Computed values

## KBaHgBi (space group F-43m)
DFT-PBEsol results
direction-averaged hole mass m$_h$ (harmonic mean): 0.402 m_e
VRH shear modulus G: 15.02 GPa
E$_{VRH}$: 37.33 GPa
c$_{11}$: 40.18 GPa
c$_{12}$: 16.22 GPa

## Pb$_3$CdSeTe$_3$ (space group Cm), biaxially strained by +3% in the (001) plane
DFT-r2SCAN results
remark: doubtful
direction-averaged hole mass m$_h$ (harmonic mean): 0.280 m_e

## Ca$_3$In$_3$Sn$_2$VO$_{14}$ (space group P321)
DFT-PBEsol results
direction-averaged hole mass m$_h$ (harmonic mean): 4.357 m_e

## BaFe$_2$As$_4$O$_{14}$ (space group C2/c)
DFT-r2SCAN results
remark: not the ground state; doubtful
direction-averaged hole mass m$_h$ (harmonic mean): 3.423 m_e